First-principles data

* (11$\bar{2}$0)-oriented Cu$_{2}$NiCo surface [R3m, rhombohedral], 7.4 Å film: LDA E$_{vac}$ − E$_{F}$ 4.35 eV
* Mo$_{5}$Ta$_{7}$W$_{4}$ [P$\bar{4}$3m, cubic]: LDA (remark: doubtful: it includes the strain energy of another functional's geometry) ΔH$_{mix}$ relative to WMo$_{3}$ (Fm$\bar{3}$m) and WTa$_{3}$ (Fm$\bar{3}$m) -122.3 meV atom⁻¹
* Rb2Cu2ZrS4 [C2/m]: SevenNet-l3i5 (machine-learned potential) min. optical phonon freq. at Γ (imag. as negative) 33.90 1/cm
* (100)-oriented InScY$_{2}$N$_{4}$ surface [Pmm2, orthorhombic], 11.9 Å film: HSEsol theoretical energy band gap 2.02 eV
* Cd$_{2}$P$_{2}$O$_{7}$ [P$\bar{1}$, triclinic], neutral V$_{\mathrm{P}}$ center (site 2 of 2), 44-atom cell: DD-RSH-CAM theoretical largest energy gap near the Fermi level 6.299 eV, theoretical HOMO-LUMO gap 6.299 eV, cell spin magnetic moment 3 μB, maximum local spin moment 0.918 μB
* VCr2AlB4 [Pmmm], Zr substituting for V, 1 in 4: TM density of electronic states g(E) within roughly 0.4 eV on either side of the Fermi level 0.389 states/eV per atom
* Y$_{8}$CN$_{3}$ [R$\bar{3}$m, rhombohedral], La$_{\mathrm{Y}}$ center (next to 3 N), 1 in 32: r2SCAN unit-cell parameter a 7.084 Å, c-axis lattice parameter 17.89 Å, average distance from the dopant site to its 3 nearest neighbors 2.624 Å, relative change in mean atomic volume 0.782 %
* (11$\bar{2}$0)-oriented FeCN$_{2}$ surface [P6$_{3}$/mmc, hexagonal], 4.6 Å film: PBEsol (remark: not the ground state) E$_{vac}$ − E$_{F}$ 4.59 eV
* ZrHf$_{2}$ScN$_{4}$ [P2/m, monoclinic], neutral Hf$_{\mathrm{Sc}}$ center, 32-atom cell: r²SCAN+SOC density of electronic states g(E) within roughly 0.4 eV on either side of the Fermi level 0.284 states/eV per atom
* Ag9In2Bi [P4/mmm], neutral Ag vacancy (site 2 of 4), 24-atom cell: HSE06 density of electronic states g(E) within roughly 0.4 eV on either side of the Fermi level 0.265 states/eV per atom
* BiYO$_{2}$F$_{2}$ [P$\bar{4}$m2, tetragonal], neutral V$_{\mathrm{Bi}}$ center, 24-atom cell: PBEsol cell spin magnetic moment 1 μB, maximum local spin moment 0.077 μB
* chalcopyrite CuBS$_{2}$, Pb$_{\mathrm{Cu}}$ center, 1 in 8: HSE06 (remark: doubtful: it includes the strain energy of another functional's geometry) ΔE$_{sub}$ 4.96 eV